First-principles data

Crystal, System, Functional, Remark, Result
a free-standing (100) film of 6 cation layers cut from monoclinic (P21/c) ZrO2, with 1 HF taken up on each face per 28 Å² cell, r2SCAN+rVV10, not checked against measurements, "effective CN in cation plane 1, numbered from the surface inward and averaged over both faces 5.8; effective CN in cation plane 2, numbered from the surface inward and averaged over both faces 6.7; effective CN in cation plane 3, numbered from the surface inward and averaged over both faces 6.7"
a-HfO2 (6.7 OH/nm²), "reaction HfCl4 → HfCl3* + Cl* at a full inhibitor layer of butanethiol (bound by BuSH + OH* → C4H9S* + H2O; 3.3 per nm²), cell footprint 1.19 nm²", r2SCAN+rVV10, an unconfirmed saddle; one patch of a glass that a learned potential made, q_Bader of the reacting O atom at the transition state -1.34 e; q_Bader of the reacting Cl atom at the transition state -0.75 e
NH3-mediated Ge–Si bond scission in the SiGe model cluster Ge(SiH3)(OH)2-SiH3 in water, "with 3 extra explicit water molecules and 1 M etchant, via an associative route other than the lowest route identified", LC-ωPBE-D3(BJ)/SMD//B3LYP-D4, this method missed its lab check; ωB97M-V's barriers for Ge and SiGe are far above those from measured etch rates, Gibbs energy of activation at 25 °C taken as the largest increase from the reactants or any preceding minimum 152.9 kJ mol⁻¹
antipolar orthorhombic (Pbca) Hf0.5Zr0.5O2 with Mg on 3.12% of the cation sites and compensating vacancies on 1.56% of the O sites, "clamped to the polar phase's (111) plane at +2% biaxial strain, in its own lowest orientation, one quasi-random Zr16Hf15MgO63 cell", LDA, not checked against measurements, "energy difference from the polar Pca2_1 film, E − E_film(Pca2_1) -2.1 meV per formula unit"